Computed values

Crystal & Symmetry & Case & Theory & Mean Fermi velocity [×10⁵ m/s] \\
\hline
Au$_{4}$Ca$_{3}$ & R$\bar{3}$ & r2SCAN-relaxed structure & PBEsol & 5.54 \\
Lu3Ni2Ge3 & Cmcm & r2SCAN structure, axes a < b < c & HSE06 & 5.78 \\